First-principles data

formula & symmetry & functional & remark & harmonic average of the effective mass of holes over crystal directions [m_e] \\
\hline
Sn₄S₆TeSe & No. 156 & DFT-r2SCAN & - & 0.539 \\
Rb₂Pt & No. 225 & DFT-PBEsol & doubtful & 5.244 \\